First-principles data

a free-standing (101) film of 8 cation layers cut from polar orthorhombic (Pca21) Hf0.5Zr0.5O2, polar axis c, Hf and Zr in alternate planes, with 3 × (O replaced by NH) on each face per 37 Å² cell by r2SCAN+rVV10 (remark: not checked against measurements; it may have no barrier to the lower form; only metastable) -> interlayer spacing between cation layers 2 and 3 (numbered from the positively polarized surface) 1.891 Å
amorphous oxide of In and Ga in the atomic ratio 1:1, O atom (neighbours Ga at 1.84 Å (which has 4 O), Ga at 1.84 Å (3 O), Ga at 2.06 Å (6 O); 3.72 Å from the defect) at an O vacancy holding one H (charge 0; as H on metal; the missing O was bonded to 1 In and 2 Ga; nearest metals Ga at 2.0 Å, Ga at 2.3 Å, In at 2.4 Å, In at 2.7 Å and In at 3.5 Å) by r2SCAN (remark: not checked against measurements; a learned potential made the glass; this form is never the stable one in HSE06) -> isotropic component of the ¹⁷O hyperfine tensor -43.3 MHz, ¹⁷O HFC tensor principal value of least magnitude -27.6 MHz, intermediate-magnitude ¹⁷O A-tensor principal component -27.9 MHz, ¹⁷O hyperfine principal value (largest in magnitude) -74.4 MHz
Sc/Mo co-doped tetragonal HfO2 (P42/nmc) with 12.5% Sc and 6.25% Mo on the cation sites, stress-free, one quasi-random Hf26Sc4Mo2O64 cell by r2SCAN+rVV10 (remark: this method missed its lab check; the tetragonal cell is distorted, and is tetragonal only on average) -> E − E_Pca2_1 26.9 meV per formula unit
gaseous Mg(vinyl)Cl, name: chloro(vinyl)magnesium by binary-encounter-Bethe (BEB) theory on G0W0 levels//ωB97X-D3(BJ) (remark: not checked against measurements) -> electron energy at the ionization cross section maximum 64 eV
clean In0.5Ga0.5As(110), C atom (bonded to O and 2 C; one of 2 alike) of intact adsorbed acetylacetone (enol), coverage 0.69 per nm² by HSE06 ΔSCF on r2SCAN+rVV10 geometries (remark: not checked against measurements; the alloy is an ordered stand-in; less sure, as electrons probably drifted into a level that the hole pulls down) -> C 1s binding energy shift referenced to the C bonded to O and 2 C in gas-phase Hacac, C-O bond length 1.25 Å, C-C bond lengths 1.43 to 1.50 Å -0.94 eV
reactant complex (RC) for the ligand-exchange reaction NiCl2 + GeH4 → NiHCl + GeH3Cl in the gas phase, triplet by ωB97X-D3(BJ) -> molar entropy at 298 K and 1 bar referenced to the isolated reactants -103.1 J/(mol K), Ni···Ge separation in the additional bonding contact between the reactants 2.77 Å, Ni–Ge Mayer BO (additional inter-reactant bond) 0.25, q_Hirshfeld (first reactant fragment) -0.20 e, net spin population (α − β) on the first reactant moiety 1.92
amorphous indium gallium zinc oxide with an atomic ratio of In:Ga:Zn = 3:2:1, In atom (bonded to 5 O; 3.04 Å from the defect) at interstitial H (charge +1; as a hydroxyl; nearest metals Zn at 2.3 Å, Ga at 2.4 Å, In at 2.6 Å, Ga at 3.0 Å and In at 3.0 Å) by LAK on r2SCAN geometries (remark: such values missed their lab check, which had only other elements; a learned potential made the glass) -> ¹¹⁵In C_Q -262 MHz
TaN (No. 187), substitutional Os on the Ta site, rich limits set by the pure elements or spontaneous vacancies, ignoring other compounds by r2SCAN (remark: not checked against measurements) -> Os impurity formation energy in the Ta-rich limit, referenced to bulk Os 4.96 eV, Os impurity formation energy in the N-rich limit, referenced to bulk Os 2.31 eV
α-cristobalite SiO2(101) with 4.9 single silanols per nm², reaction O-Zr(NEtMe)3* + H2O + H2O → O-Zr(NEtMe)2(OH)* + HNEtMe + H2O (co-reactant's ligand exchange; following O-H* + Zr(NEtMe)4 → O-Zr(NEtMe)3* + HNEtMe; the grafted Zr is bonded to one O and one OH of the surface), 1.63 nm² cell by rev-vdW-DF2//r2SCAN+rVV10 (remark: r2SCAN+rVV10 missed its lab check on barriers; a barrierless path may exist; other bonds change too) -> activation energy Ea measured from the adsorbed state 0.39 eV, E(TS) − E(separated reactants) -0.91 eV, reverse activation energy relative to the adsorbed products 1.13 eV, overall energy barrier including desorption (largest rise from any state to a subsequent one) 0.53 eV
hydroxylated β-Ga2O3(010), with 5.8 terminal OH and 5.8 bridging OH per nm², F atom (in F6Mo; bonded to Mo, and to Ga of the surface; accepting an H bond from O; one of 2 alike) of reacted MoF6 (split into F5MoO (with O from the slab, on Ga) and F (on Ga)), coverage 0.73 per nm² by HSE06 ΔSCF on r2SCAN+rVV10 geometries (remark: its lab check passed, but had no case like this; other products may be lower) -> F 1s BE (vs. E_vac of the adsorbate-free surface, one-point calibration to experiment) 689.69 eV
w-AlN, substitutional Na on the Al site, charge +1, spin 3/2, about C3v symmetry, nucleus: N with 3 Al at 1.86 Å and 1 Na at 2.22 Å, 3.49 Å from the atom with the most spin by r2SCAN on HSE06 geometries -> e²Qq/h (¹⁴N) 1.95 MHz, spin density integrated over the atom's Voronoi cell 0.328 electrons
chlorinated m-HfO2(-111) with 2.3 terminal Cl per nm² plus 6.9 bridging Cl per nm², surface Cl atom (bonded to H and Hf; donating an H bond to Cl; 0.9 Å above the adsorbate-free surface's top heavy atom) beside reacted HF (split into F (on Hf) and H (on Cl)), coverage 0.76 per nm² by r2SCAN on r2SCAN+rVV10 geometries (remark: other products may be lower) -> ground-state partial charge on Cl from Bader analysis -0.42 e, Bader charge on core-ionised Cl, counting the hole's positive charge 0.18 e